Computed values

Formula, System, Functional, Remark, Result
"coherent, periodic (110) multilayer of perovskite-phase SrTiO3 and CaTiO3", "3 and 1 cation planes in turn, stress-free, space group Pnc2", PBEsol, not checked against measurements, "min. optical phonon freq. at Γ (80 atoms/cell, no NAC) 58 cm⁻¹; highest long-wavelength optical phonon frequency (80-atom cell, no longitudinal-transverse splitting) 815 cm⁻¹"
K-doped perovskite CaTiO3 with 1 V_O (2 K_Ca per 8 f.u.), "lowest arrangement found, stress-free, space group Pm", PBEsol, not checked against measurements, "min. optical phonon freq. at Γ (39 atoms/cell, no NAC) 44 cm⁻¹; highest long-wavelength optical phonon frequency (39-atom cell, no longitudinal-transverse splitting) 856 cm⁻¹"
2 Sc_Mg + 2 N_O in 16-formula-unit rock-salt MgO, "lowest arrangement found, stress-free, space group Fmmm", PBEsol, not checked against measurements, "min. optical phonon freq. at Γ (32 atoms/cell, no NAC) 215 cm⁻¹; highest long-wavelength optical phonon frequency (32-atom cell, no longitudinal-transverse splitting) 670 cm⁻¹"
anatase TiO2 supercell of 12 formula units with 4 Mg and 8 Sb substituting for Ti, "lowest arrangement found, stress-free, space group Cm", PBEsol, not checked against measurements, "min. optical phonon freq. at Γ (36 atoms/cell, no NAC) 90 cm⁻¹; highest long-wavelength optical phonon frequency (36-atom cell, no longitudinal-transverse splitting) 804 cm⁻¹"
anatase-based superlattice with TiO2 and SiO2 layers parallel to the (100) plane, "2 and 1 cation planes in turn, stress-free, space group P1", PBEsol, not checked against measurements, "min. optical phonon freq. at Γ (36 atoms/cell, no NAC) 97 cm⁻¹; highest long-wavelength optical phonon frequency (36-atom cell, no longitudinal-transverse splitting) 1156 cm⁻¹"
perovskite CaTiO3 with 1 In for Ti and 1 interstitial H in 8 formula units, "lowest arrangement found, stress-free, space group P1", PBEsol, not checked against measurements, "min. optical phonon freq. at Γ (41 atoms/cell, no NAC) 74 cm⁻¹; highest long-wavelength optical phonon frequency (41-atom cell, no longitudinal-transverse splitting) 2942 cm⁻¹"